DFT results

Q: What does GGA-PBEsol give for a neutral Se vacancy (3-fold site) in In5Se8 (space group I-4m2) (26-atom cell, Se-rich)?
A: The energy of formation is -0.32 eV.

Q: What does r2SCAN meta-GGA give for a neutral In vacancy defect (site 1 of 3) in ordered In0.75Ga0.25S (space group Pm, #6) (32-atom cell, from the pure elements) (remark: doubtful: it includes the strain energy of another functional's geometry)?
A: The energy of formation is 3.88 eV.

Q: What does DFT-LDA give for a neutral In vacancy defect (site 4 of 4) in In4Ga3As7 (space group P1, #1) (28-atom cell, from the pure elements) (remark: doubtful: it includes the strain energy of another functional's geometry)?
A: The energy of formation is 3.30 eV.

Q: What does r2SCAN meta-GGA give for a neutral W antisite on the Co site (site 1 of 4) in Nb2WCo9 (space group P4/mmm, #123) (48-atom cell, from the pure elements)?
A: The energy of formation is 1.04 eV.